Calculated properties

underdense amorphous InGaZnO4 of density 4.75 g/cm³, Zn atom (bonded to 4 O; 3.29 Å from the defect) at an O vacancy holding one H (charge +1; as H on metal; the missing O was bonded to 2 In and 1 Ga; nearest metals Ga at 1.8 Å, In at 2.3 Å, In at 2.4 Å, Ga at 3.3 Å and Zn at 3.4 Å) | HSE06 on r2SCAN geometries (remark: such values missed their lab check; a learned potential made the glass) | quadrupole coupling C_Q of ⁶⁷Zn 34.1 MHz